DFT results

Crystal	Symmetry	Functional	Result
Co2MnAl	P4/mmm, No. 123	r2SCAN	mean Bader basin volume (Co) 14.9 Å³; mean Bader basin volume (Mn) 10.5 Å³; mean Bader basin volume (Al) 5.1 Å³
GeOSe	Cc, No. 9	HSE06	calculated band gap 2.80 eV